Within binary-encounter-Bethe (BEB) theory on Hartree-Fock orbitals with an ωB97M-V threshold, gaseous Si(CH2Ph)Cl3 (name: (benzyl)trichlorosilane) (remark: not checked against measurements) is found to have an electron-impact ionization rate constant (Maxwellian EEDF, T$_e$ = 2 eV) of 6.2e-16 m³/s, an electron-impact ionization rate constant (Maxwellian EEDF, T$_e$ = 3 eV) of 4.9e-15 m³/s, an electron-impact ionization rate constant (Maxwellian EEDF, T$_e$ = 5 eV) of 3.2e-14 m³/s and an electron-impact ionization rate constant (Maxwellian EEDF, T$_e$ = 10 eV) of 1.7e-13 m³/s.

gaseous ZnCl(iPr-amd) (name: chloro(N,N'-diisopropylacetamidinato)zinc) was studied in binary-encounter-Bethe (BEB) theory on Hartree-Fock orbitals with an ωB97M-V threshold (remark: not checked against measurements), where its electron-impact ionization rate constant (Maxwellian EEDF, T$_e$ = 2 eV) equals 6.9e-16 m³/s, its electron-impact ionization rate constant (Maxwellian EEDF, T$_e$ = 3 eV) equals 5.1e-15 m³/s, its electron-impact ionization rate constant (Maxwellian EEDF, T$_e$ = 5 eV) equals 3.4e-14 m³/s and its electron-impact ionization rate constant (Maxwellian EEDF, T$_e$ = 10 eV) equals 1.9e-13 m³/s.

gaseous GeEtCl (name: chloro(ethyl)germanium) was studied in binary-encounter-Bethe (BEB) theory on Hartree-Fock orbitals with an ωB97M-V threshold (remark: not checked against measurements), where its electron-impact ionization rate constant (Maxwellian EEDF, T$_e$ = 2 eV) equals 4.4e-16 m³/s, its electron-impact ionization rate constant (Maxwellian EEDF, T$_e$ = 3 eV) equals 3.1e-15 m³/s, its electron-impact ionization rate constant (Maxwellian EEDF, T$_e$ = 5 eV) equals 1.9e-14 m³/s and its electron-impact ionization rate constant (Maxwellian EEDF, T$_e$ = 10 eV) equals 9.2e-14 m³/s.

gaseous IrCl4 (name: iridium tetrachloride) was studied in binary-encounter-Bethe (BEB) theory on Hartree-Fock orbitals with an ωB97M-V threshold (remark: not checked against measurements; Hartree-Fock's electronic state may differ from DFT's), where its electron-impact ionization rate constant (Maxwellian EEDF, T$_e$ = 2 eV) equals 1.8e-16 m³/s, its electron-impact ionization rate constant (Maxwellian EEDF, T$_e$ = 3 eV) equals 2e-15 m³/s, its electron-impact ionization rate constant (Maxwellian EEDF, T$_e$ = 5 eV) equals 1.7e-14 m³/s and its electron-impact ionization rate constant (Maxwellian EEDF, T$_e$ = 10 eV) equals 9.9e-14 m³/s.

Within binary-encounter-Bethe (BEB) theory on Hartree-Fock orbitals with an ωB97M-V threshold, gaseous Zn(EtCp)2 (name: bis(ethylcyclopentadienyl)zinc) (remark: not checked against measurements) is found to have an electron-impact ionization rate constant (Maxwellian EEDF, T$_e$ = 2 eV) of 1.7e-15 m³/s, an electron-impact ionization rate constant (Maxwellian EEDF, T$_e$ = 3 eV) of 9.9e-15 m³/s, an electron-impact ionization rate constant (Maxwellian EEDF, T$_e$ = 5 eV) of 5.2e-14 m³/s and an electron-impact ionization rate constant (Maxwellian EEDF, T$_e$ = 10 eV) of 2.5e-13 m³/s.

gaseous Sn(SH)3 (name: tris(sulfanyl)tin) was studied in binary-encounter-Bethe (BEB) theory on Hartree-Fock orbitals with an ωB97M-V threshold (remark: not checked against measurements), where its electron-impact ionization rate constant (Maxwellian EEDF, T$_e$ = 2 eV) equals 7.3e-16 m³/s, its electron-impact ionization rate constant (Maxwellian EEDF, T$_e$ = 3 eV) equals 5.1e-15 m³/s, its electron-impact ionization rate constant (Maxwellian EEDF, T$_e$ = 5 eV) equals 2.9e-14 m³/s and its electron-impact ionization rate constant (Maxwellian EEDF, T$_e$ = 10 eV) equals 1.3e-13 m³/s.

Within binary-encounter-Bethe (BEB) theory on Hartree-Fock orbitals with an ωB97M-V threshold, gaseous AlBrI2 (name: bromodiiodoaluminium) (remark: not checked against measurements) is found to have an electron-impact ionization rate constant (Maxwellian EEDF, T$_e$ = 2 eV) of 6.3e-16 m³/s, an electron-impact ionization rate constant (Maxwellian EEDF, T$_e$ = 3 eV) of 5.1e-15 m³/s, an electron-impact ionization rate constant (Maxwellian EEDF, T$_e$ = 5 eV) of 3.1e-14 m³/s and an electron-impact ionization rate constant (Maxwellian EEDF, T$_e$ = 10 eV) of 1.4e-13 m³/s.

Within binary-encounter-Bethe (BEB) theory on Hartree-Fock orbitals with an ωB97M-V threshold, gaseous SiMe2Cl (name: chlorodimethylsilicon) (remark: not checked against measurements) is found to have an electron-impact ionization rate constant (Maxwellian EEDF, T$_e$ = 2 eV) of 4.8e-16 m³/s, an electron-impact ionization rate constant (Maxwellian EEDF, T$_e$ = 3 eV) of 3e-15 m³/s, an electron-impact ionization rate constant (Maxwellian EEDF, T$_e$ = 5 eV) of 1.8e-14 m³/s and an electron-impact ionization rate constant (Maxwellian EEDF, T$_e$ = 10 eV) of 8.8e-14 m³/s.

gaseous SiH(SiH3)2 (name: hydridobis(silyl)silicon) was studied in binary-encounter-Bethe (BEB) theory on Hartree-Fock orbitals with an ωB97M-V threshold (remark: not checked against measurements), where its electron-impact ionization rate constant (Maxwellian EEDF, T$_e$ = 2 eV) equals 6.2e-16 m³/s, its electron-impact ionization rate constant (Maxwellian EEDF, T$_e$ = 3 eV) equals 4.1e-15 m³/s, its electron-impact ionization rate constant (Maxwellian EEDF, T$_e$ = 5 eV) equals 2.3e-14 m³/s and its electron-impact ionization rate constant (Maxwellian EEDF, T$_e$ = 10 eV) equals 1.1e-13 m³/s.

Within binary-encounter-Bethe (BEB) theory on Hartree-Fock orbitals with an ωB97M-V threshold, gaseous MoMe3 (name: trimethylmolybdenum) (remark: not checked against measurements; Hartree-Fock's electronic state may differ from DFT's) is found to have an electron-impact ionization rate constant (Maxwellian EEDF, T$_e$ = 2 eV) of 5.6e-16 m³/s, an electron-impact ionization rate constant (Maxwellian EEDF, T$_e$ = 3 eV) of 3.8e-15 m³/s, an electron-impact ionization rate constant (Maxwellian EEDF, T$_e$ = 5 eV) of 2.3e-14 m³/s and an electron-impact ionization rate constant (Maxwellian EEDF, T$_e$ = 10 eV) of 1.1e-13 m³/s.

Within binary-encounter-Bethe (BEB) theory on Hartree-Fock orbitals with an ωB97M-V threshold, gaseous SnFBr2 (name: dibromofluorotin) (remark: not checked against measurements) is found to have an electron-impact ionization rate constant (Maxwellian EEDF, T$_e$ = 2 eV) of 2.8e-16 m³/s, an electron-impact ionization rate constant (Maxwellian EEDF, T$_e$ = 3 eV) of 2.5e-15 m³/s, an electron-impact ionization rate constant (Maxwellian EEDF, T$_e$ = 5 eV) of 1.7e-14 m³/s and an electron-impact ionization rate constant (Maxwellian EEDF, T$_e$ = 10 eV) of 8.6e-14 m³/s.

Within binary-encounter-Bethe (BEB) theory on Hartree-Fock orbitals with an ωB97M-V threshold, gaseous Ni(PF3) (name: (trifluorophosphine)nickel) (remark: not checked against measurements; its ionization threshold is unsure; Hartree-Fock's electronic state may differ from DFT's) is found to have an electron-impact ionization rate constant (Maxwellian EEDF, T$_e$ = 2 eV) of 2.7e-16 m³/s, an electron-impact ionization rate constant (Maxwellian EEDF, T$_e$ = 3 eV) of 1.7e-15 m³/s, an electron-impact ionization rate constant (Maxwellian EEDF, T$_e$ = 5 eV) of 9.2e-15 m³/s and an electron-impact ionization rate constant (Maxwellian EEDF, T$_e$ = 10 eV) of 4.8e-14 m³/s.

gaseous SbCl3(OH2) (name: aquatrichloroantimony) was studied in binary-encounter-Bethe (BEB) theory on Hartree-Fock orbitals with an ωB97M-V threshold (remark: not checked against measurements), where its electron-impact ionization rate constant (Maxwellian EEDF, T$_e$ = 2 eV) equals 2.7e-16 m³/s, its electron-impact ionization rate constant (Maxwellian EEDF, T$_e$ = 3 eV) equals 2.6e-15 m³/s, its electron-impact ionization rate constant (Maxwellian EEDF, T$_e$ = 5 eV) equals 1.9e-14 m³/s and its electron-impact ionization rate constant (Maxwellian EEDF, T$_e$ = 10 eV) equals 1e-13 m³/s.

Within binary-encounter-Bethe (BEB) theory on Hartree-Fock orbitals with an ωB97M-V threshold, gaseous NFCl2 (name: dichlorofluoroamine) (remark: not checked against measurements) is found to have an electron-impact ionization rate constant (Maxwellian EEDF, T$_e$ = 2 eV) of 9.1e-17 m³/s, an electron-impact ionization rate constant (Maxwellian EEDF, T$_e$ = 3 eV) of 9.7e-16 m³/s, an electron-impact ionization rate constant (Maxwellian EEDF, T$_e$ = 5 eV) of 7.8e-15 m³/s and an electron-impact ionization rate constant (Maxwellian EEDF, T$_e$ = 10 eV) of 4.7e-14 m³/s.

Within binary-encounter-Bethe (BEB) theory on Hartree-Fock orbitals with an ωB97M-V threshold, gaseous Ru(MeCp)2 (name: bis(methylcyclopentadienyl)ruthenium) (remark: not checked against measurements; Hartree-Fock's electronic state may differ from DFT's) is found to have an electron-impact ionization rate constant (Maxwellian EEDF, T$_e$ = 2 eV) of 1.7e-15 m³/s, an electron-impact ionization rate constant (Maxwellian EEDF, T$_e$ = 3 eV) of 1e-14 m³/s, an electron-impact ionization rate constant (Maxwellian EEDF, T$_e$ = 5 eV) of 5.2e-14 m³/s and an electron-impact ionization rate constant (Maxwellian EEDF, T$_e$ = 10 eV) of 2.4e-13 m³/s.

Within binary-encounter-Bethe (BEB) theory on Hartree-Fock orbitals with an ωB97M-V threshold, gaseous TaCl4(NMe2) (name: tetrachloro(dimethylamido)tantalum) (remark: not checked against measurements; Hartree-Fock's electronic state may differ from DFT's) is found to have an electron-impact ionization rate constant (Maxwellian EEDF, T$_e$ = 2 eV) of 3.6e-16 m³/s, an electron-impact ionization rate constant (Maxwellian EEDF, T$_e$ = 3 eV) of 3.5e-15 m³/s, an electron-impact ionization rate constant (Maxwellian EEDF, T$_e$ = 5 eV) of 2.6e-14 m³/s and an electron-impact ionization rate constant (Maxwellian EEDF, T$_e$ = 10 eV) of 1.5e-13 m³/s.

Within binary-encounter-Bethe (BEB) theory on Hartree-Fock orbitals with an ωB97M-V threshold, gaseous BHMe (name: hydrido(methyl)boron) (remark: not checked against measurements) is found to have an electron-impact ionization rate constant (Maxwellian EEDF, T$_e$ = 2 eV) of 3.2e-16 m³/s, an electron-impact ionization rate constant (Maxwellian EEDF, T$_e$ = 3 eV) of 1.8e-15 m³/s, an electron-impact ionization rate constant (Maxwellian EEDF, T$_e$ = 5 eV) of 9.2e-15 m³/s and an electron-impact ionization rate constant (Maxwellian EEDF, T$_e$ = 10 eV) of 4.2e-14 m³/s.

Within binary-encounter-Bethe (BEB) theory on Hartree-Fock orbitals with an ωB97M-V threshold, gaseous SiMe3(CH2Ph) (name: (benzyl)trimethylsilane) (remark: not checked against measurements) is found to have an electron-impact ionization rate constant (Maxwellian EEDF, T$_e$ = 2 eV) of 8.2e-16 m³/s, an electron-impact ionization rate constant (Maxwellian EEDF, T$_e$ = 3 eV) of 5.8e-15 m³/s, an electron-impact ionization rate constant (Maxwellian EEDF, T$_e$ = 5 eV) of 3.6e-14 m³/s and an electron-impact ionization rate constant (Maxwellian EEDF, T$_e$ = 10 eV) of 1.8e-13 m³/s.

gaseous SeEtCl (name: chloro(ethyl)selenium) was studied in binary-encounter-Bethe (BEB) theory on Hartree-Fock orbitals with an ωB97M-V threshold (remark: not checked against measurements), where its electron-impact ionization rate constant (Maxwellian EEDF, T$_e$ = 2 eV) equals 4.6e-16 m³/s, its electron-impact ionization rate constant (Maxwellian EEDF, T$_e$ = 3 eV) equals 3.2e-15 m³/s, its electron-impact ionization rate constant (Maxwellian EEDF, T$_e$ = 5 eV) equals 1.9e-14 m³/s and its electron-impact ionization rate constant (Maxwellian EEDF, T$_e$ = 10 eV) equals 9.4e-14 m³/s.

gaseous CoCl2(OH) (name: dichloro(hydroxo)cobalt) was studied in binary-encounter-Bethe (BEB) theory on Hartree-Fock orbitals with an ωB97M-V threshold (remark: not checked against measurements; Hartree-Fock's electronic state may differ from DFT's), where its electron-impact ionization rate constant (Maxwellian EEDF, T$_e$ = 2 eV) equals 1.1e-16 m³/s, its electron-impact ionization rate constant (Maxwellian EEDF, T$_e$ = 3 eV) equals 1.3e-15 m³/s, its electron-impact ionization rate constant (Maxwellian EEDF, T$_e$ = 5 eV) equals 1e-14 m³/s and its electron-impact ionization rate constant (Maxwellian EEDF, T$_e$ = 10 eV) equals 6.2e-14 m³/s.

Within binary-encounter-Bethe (BEB) theory on Hartree-Fock orbitals with an ωB97M-V threshold, gaseous In(PH3) (name: (phosphine)indium) (remark: not checked against measurements) is found to have an electron-impact ionization rate constant (Maxwellian EEDF, T$_e$ = 2 eV) of 3.5e-15 m³/s, an electron-impact ionization rate constant (Maxwellian EEDF, T$_e$ = 3 eV) of 1.2e-14 m³/s, an electron-impact ionization rate constant (Maxwellian EEDF, T$_e$ = 5 eV) of 3.9e-14 m³/s and an electron-impact ionization rate constant (Maxwellian EEDF, T$_e$ = 10 eV) of 1.2e-13 m³/s.

gaseous BaH2 (name: barium dihydride) was studied in binary-encounter-Bethe (BEB) theory on Hartree-Fock orbitals with an ωB97M-V threshold (remark: not checked against measurements; too low, as an outer core shell is left out), where its electron-impact ionization rate constant (Maxwellian EEDF, T$_e$ = 2 eV) equals 1.9e-15 m³/s, its electron-impact ionization rate constant (Maxwellian EEDF, T$_e$ = 3 eV) equals 8.7e-15 m³/s, its electron-impact ionization rate constant (Maxwellian EEDF, T$_e$ = 5 eV) equals 3.3e-14 m³/s and its electron-impact ionization rate constant (Maxwellian EEDF, T$_e$ = 10 eV) equals 9.9e-14 m³/s.

gaseous ZrMe4 (name: tetramethylzirconium) was studied in binary-encounter-Bethe (BEB) theory on Hartree-Fock orbitals with an ωB97M-V threshold (remark: not checked against measurements; Hartree-Fock's electronic state may differ from DFT's), where its electron-impact ionization rate constant (Maxwellian EEDF, T$_e$ = 2 eV) equals 6.2e-16 m³/s, its electron-impact ionization rate constant (Maxwellian EEDF, T$_e$ = 3 eV) equals 4.5e-15 m³/s, its electron-impact ionization rate constant (Maxwellian EEDF, T$_e$ = 5 eV) equals 2.7e-14 m³/s and its electron-impact ionization rate constant (Maxwellian EEDF, T$_e$ = 10 eV) equals 1.3e-13 m³/s.

Within binary-encounter-Bethe (BEB) theory on Hartree-Fock orbitals with an ωB97M-V threshold, gaseous TeO(OH) (name: hydroxooxotellurium) (remark: not checked against measurements) is found to have an electron-impact ionization rate constant (Maxwellian EEDF, T$_e$ = 2 eV) of 2.1e-16 m³/s, an electron-impact ionization rate constant (Maxwellian EEDF, T$_e$ = 3 eV) of 1.5e-15 m³/s, an electron-impact ionization rate constant (Maxwellian EEDF, T$_e$ = 5 eV) of 9.4e-15 m³/s and an electron-impact ionization rate constant (Maxwellian EEDF, T$_e$ = 10 eV) of 4.8e-14 m³/s.